[BLYP] 2-manganese tetraphosphide: formation energy = -0.24 eV per atom